Simulation summary

Task: estimate the r2SCAN result for BaBe13 (space group P-6).
Answer: elongation of the Wulff shape 1, degree of flatness of the equilibrium particle shape 1.97, surface area fraction of the dominant form on the equilibrium crystal shape 46 %, surface energy weighted by Wulff facet area fractions 1.22 J m⁻², formation energy of a 5 nm nanoparticle 0.189 eV atom⁻¹ and equilibrium morphology sphericity 0.86

Task: estimate the r2SCAN result for Ni21Pt5Ta5Te10 (space group I4).
Answer: elongation of the Wulff shape 1, degree of flatness of the equilibrium particle shape 8.55, surface area fraction of the dominant form on the equilibrium crystal shape 82 %, surface energy weighted by Wulff facet area fractions 0.30 J m⁻² and equilibrium morphology sphericity 0.48

Task: estimate the r2SCAN result for Hf4N5Rb (space group P-6m2).
Answer: elongation of the Wulff shape 1, surface area fraction of the dominant form on the equilibrium crystal shape 72 % and equilibrium morphology sphericity 0.62

Task: estimate the r²SCAN+rVV10 result for MgIrIn (space group Fddd).
Answer: elongation of the Wulff shape 1.03, degree of flatness of the equilibrium particle shape 1.05, surface area fraction of the dominant form on the equilibrium crystal shape 30 %, surface energy weighted by Wulff facet area fractions 1.37 J m⁻², formation energy of a 5 nm nanoparticle -0.115 eV atom⁻¹ and equilibrium morphology sphericity 0.95